First-principles data

Formula & Symmetry & System & Method & Remark & Highest zone-center phonon [cm⁻¹] \\
\hline
NV & P63/mmc & +1% biaxial strain in the (0001) plane, other dimensions held & PET-OMat-S (machine-learned potential) & without LO-TO splitting & 658 \\
L12 Pt3In & Pm-3m & - & DFT (LDA) & without LO-TO splitting & 191 \\
SSeSi & P3m1 & - & PBE+D3(BJ) & without LO-TO splitting & 516 \\
LiBaLuTeO6 & F-43m & - & DFT (r2SCAN) & without LO-TO splitting & 765 \\